compound  space group  system  method  remark  result
Rb₃CrNb₄(PO₄)₈  No. 1  -  HSE  -  volumetric mass density 3.10 g/cm³; energy relative to competing phases 32 meV per atom
Nb₂NiP  No. 11  -  r²SCAN  -  volumetric mass density 7.91 g/cm³; energy relative to competing phases -4 meV per atom; cohesion energy 6.02 eV/atom; DOS at EF 0.53 per eV per atom
BiCuW₂O₈ (001)  No. 2  -  r²SCAN  -  γ_surf 0.45 J m⁻²
Co₇Al (111)  No. 225  -  r²SCAN  -  γ_surf 2.33 J m⁻²
Ba2MoN3  Cmce  (010) surface  r²SCAN  -  E_vac − EF 2.33 eV
Nb₃Mo (111)  No. 123  -  r²SCAN  -  E_vac − EF 3.93 eV
Ca₃SnSe₄ (021)  No. 47  -  r2SCAN+rVV10  -  γ_surf 0.61 J m⁻²
Li₂BaBi₂  No. 129  -  r²SCAN  -  average formation energy E_f for a vacancy set 0.90 eV
Ca15SnGe16O48  Cm  -  r2SCANh  -  net magnetization 0.00 Bohr magnetons per atom
ReBe₁₆Sn₁₅As₃₂  No. 81  -  r²SCAN  the magnetic order is undecided  net magnetization 0.02 Bohr magnetons per atom
ScInSe₃  No. 36  -  r²SCAN  -  net magnetization 0.00 Bohr magnetons per atom
Ni₁₃Pt₂  No. 2  -  r²SCAN  -  net magnetization 0.70 Bohr magnetons per atom